{"formula": "P42/nmc-phase Hf₀.₅Zr₀.₅O₂ whose cation sites are 12.5% Tm and whose O sites are 3.12% vacant, the vacancies compensating the dopant", "case": "0 GPa, Hf₁₄Zr₁₄Tm₄O₆₂ quasirandom supercell, single configuration", "xc": "r²SCAN", "remark": "not checked against measurements", "shortest edge of the pseudocubic cell [Å]": 5.113, "middle edge of the pseudocubic cell [Å]": 5.118, "longest edge of the pseudocubic cell [Å]": 5.157}